We ran HISS on PtZn (No. 59) and found that its DOS within ~0.2 eV of E$_{F}$ is 0.249 states/eV per atom and its average v$_{F}$ is 10.52 10⁵ m/s.

We ran MS-PBEl on 211 MAX phase AlCNb$_{2}$ (uniaxial [11$\bar{2}$0] strain of +3.6%, laterally clamped) and found that its DOS within ~0.2 eV of E$_{F}$ is 0.403 states/eV per atom.

When Ru2IrO6 (P-3m1) (+0.8% biaxial strain in the (0001) plane) is calculated with hybrid DFT (HSE06), the DOS within ~0.2 eV of E$_{F}$ is 0.222 states/eV per atom.

When AuCu$_{2}$S$_{2}$ (No. 139) is calculated with SOGGA, the DOS within ~0.2 eV of E$_{F}$ is 0.195 states/eV per atom.

When Al$_{4}$CrFe$_{5}$ (No. 123) (+2.25% strain applied along the [001] axis) is calculated with MN15-L (remark: doubtful), the DOS within ~0.2 eV of E$_{F}$ is 1.044 states/eV per atom, the spin polarization around the Fermi energy is -70.84 % and the maximum spin magnetic moment on a single atom is 2.946 μ_B.

We ran GW (G0W0 from PBE) on PtRu (No. 123) ([001]–[100] shear strain: +2.25%) and found that its DOS within ~0.2 eV of E$_{F}$ is 1.371 states/eV per atom and its average v$_{F}$ is 4.670 10⁵ m/s.

We ran WC on NNiV$_{3}$ (No. 221) (cell parameters taken from V$_{3}$PtN) and found that its DOS within ~0.2 eV of E$_{F}$ is 1.021 states/eV per atom and its maximum spin magnetic moment on a single atom is 0.000 μ_B.

When NbNi$_{2}$TiZn$_{2}$ (No. 164) ((0001) in-plane biaxial strain of +0.75%) is calculated with WC, the DOS within ~0.2 eV of E$_{F}$ is 0.486 states/eV per atom.